PBE0-D3(BJ) predicts that gaseous AgCl(CNMe) (CNMe: methyl isocyanide) has an interatomic distance between the central silver atom and the chlorine atom of the ligand of 2.271 Å, an interatomic distance between the central silver atom and the carbon atom of the ligand of 2.009 Å, a q(Ag) of the central atom, IAO of 0.57 e and a QTAIM atomic charge q(Ag) at the central atom of 0.49 e.
ωB97X-D3(BJ) predicts that gaseous AgCl(C2H4)⁺ (doublet, cation of: chloro(ethylene)silver) has a d(Ag–Cl) of 2.403 Å, a central atom–ligand distance d(Ag–C) of 2.341 Å and a C2H4-Ag-Cl angle of 180 degrees.
ωB97X-D3(BJ) predicts that gaseous AgCl(CNMe)⁺ (doublet, cation of: chloro(methyl isocyanide)silver) has a d(Ag–Cl) of 2.372 Å, a central atom–ligand distance d(Ag–C) of 2.091 Å and a C-Ag-Cl bond angle of 179 degrees.